First-principles data

## Te₃₆Se₃₃Ge₂₁Sb₁₀ glass
r2SCAN+rVV10 results
remark: a learned potential made the glass
density: 5.063 g/cm³
Young's modulus: 19.8 GPa
mean coordination: 2.56
mean bond length: 2.589 Å
formation energy: -0.0696 eV/atom